Calculated properties

| Compound | Space group | Case | Functional | Remark | Calculated band gap [eV] | experiment |
|---|---|---|---|---|---|---|
| ordered MgCu$_2$Si$_{0.5}$Ge$_{0.5}$S$_3$Se | Cm, No. 8 | - | DSH | - | 2.58 | - |
| AlIn$_2$P$_3$ | I4/mmm, No. 139 | at the lattice parameters of In$_2$AlAs$_3$ | BLYP | - | 0.00 | - |
| SeSn$_3$Te$_2$ | C2/c, No. 15 | (001)-plane biaxial strain: -0.8% | r2SCAN0 | - | 0.34 | - |
| VS$_2$ (vanadium(IV) sulfide) | R$\bar{3}$m, No. 166 | - | HSE | not the ground state; doubtful | 0.00 | - |
| BaSrRu2O6 | P63/mmc | at 4 GPa | PBEsol+DMFT | - | 0.00 | - |
| Co$_3$Pt | Imm2, No. 44 | - | HSE | - | 0.00 | - |
| C$_{16}$H$_{28}$N$_2$O$_2$Zn | C2, No. 5 | - | r2SCAN+D3(BJ) | doubtful: the cell isn't fully relaxed | 3.09 | - |
| CuW3 | Immm | on the lattice of TiW3 | PBEsol+DMFT | - | 0.00 | - |
| CaLa$_2$O$_4$ | Fd$\bar{3}$m, No. 227 | - | r²SCAN | - | 4.32 | - |
| Cs$_2$Li$_2$Se$_4$Zr | C222, No. 21 | - | r²SCAN | - | 2.90 | - |
| full-Heusler Co$_2$MnSi | - | (111)-plane biaxial strain: -1% | HSE | - | 0.00 | unstrained Co2MnSi (full-Heusler, Fm-3m): band gap 0 eV (metallic, no gap) |
| C2Br3N | P21/c | at 1.5 GPa | rVV10 | - | 2.71 | - |
| Ga$_6$NP$_2$Sb$_3$ | P3m1, No. 156 | - | HSE | - | 0.00 | - |
| Mg$_2$S$_4$Si | P$\bar{3}$m1, No. 164 | uniaxial [11$\bar{2}$0] strain of -1% | HSE | - | 3.37 | - |
| Mg$_2$Se$_2$TeZn | I$\bar{4}$m2, No. 119 | - | MS-B86bl | - | 2.07 | - |
| C$_{14}$H$_4$Se$_{12}$ | P$\bar{1}$, No. 2 | - | rVV10 | - | 0.70 | - |
| Ag$_3$AuCd$_2$O$_8$ | P$\bar{1}$, No. 2 | (010)-plane biaxial strain: -3.6% | GGA-PBEsol | - | 0.82 | - |
| CSiTiW | R3m, No. 160 | - | HSE | - | 0.00 | - |
| Ag$_2$F$_5$In | Cmcm, No. 63 | - | SOGGA | - | 0.84 | - |
| C$_5$H$_{12}$Cl$_2$N$_2$Pd | P2$_1$2$_1$2$_1$, No. 19 | at 3 GPa | DFT-LDA | - | 2.03 | - |
| NSe$_2$ | Im$\bar{3}$, No. 204 | - | BEEF-vdW | - | 0.30 | - |
| PtSSe | P3m1, No. 156 | uniaxial [11$\bar{2}$0] strain of +1% | rev-vdW-DF2 | - | 0.00 | - |
| Hf$_2$NbO$_8$Ti | C222, No. 21 | - | HSEsol | - | 1.40 | - |
| O$_9$Pb$_3$SnTi$_2$ | Pm, No. 6 | - | DFT-LDA | - | 2.08 | - |